{"formula": "clean β-Ga2O3(010) slab", "case": "surface Ga atom (bonded to 4 O; 0.7 Å below the adsorbate-free surface's top heavy atom) beside reacted AsH3 (split into AsH2 (on Ga) and H (on O)), at a coverage of 0.73/nm²", "xc": "r2SCAN ΔSCF on r2SCAN+rVV10 geometries", "remark": "its lab check passed, but had no case like this; the surface is metastable, as it has a lower form; other products may be lower", "core-level Ga 2p3/2 binding-energy shift (relative to the substrate's own line) [eV]": 0.95, "initial-state part of the Ga 2p3/2 shift (relative to the substrate's own line) [eV]": 0.95, "final-state (screening) part of the Ga 2p3/2 shift (relative to the substrate's own line) [eV]": 0.00}
{"formula": "bare GaN(10-10)", "case": "Ga atom (bonded to 3 C, and to N of the surface) of intact adsorbed GaMe3, coverage 1.01 per nm²", "xc": "PBEsol ΔSCF on r2SCAN+rVV10 geometries", "remark": "not checked against measurements; at best metastable, as a reacted form is lower", "core-level Ga 2p3/2 binding-energy shift (relative to Ga bonded to 3 C in gaseous GaMe3) [eV]": -2.26}
{"formula": "hydroxylated (-111) surface of monoclinic HfO2 with 2.3 terminal and 2.3 bridging OH groups per nm²", "case": "Ga atom (in GaHO; bonded to O, and to 3 O of the surface) of the adsorbed product of the step O-H* + O-Ga(OH)2* → (O)2Ga(OH)* + H2O (earlier: GaMe3 binds at O-H and loses Me as CH4, then H2O replaces the grafted group's Me with OH, releasing CH4 (twice)), at a coverage of 0.76/nm²", "xc": "PBEsol ΔSCF on r2SCAN+rVV10 geometries", "remark": "not checked against measurements; the product may have lower forms", "core-level Ga 2p3/2 binding-energy shift (relative to Ga bonded to 3 C in gaseous GaMe3) [eV]": -0.34}